{"compound": "monoclinic cobalt monogermanide", "space_group": "C2/m", "method": "DFT-r2SCAN", "remark": "not checked against measurements", "contribution of open sheets to the total Fermi surface area [%]": 100}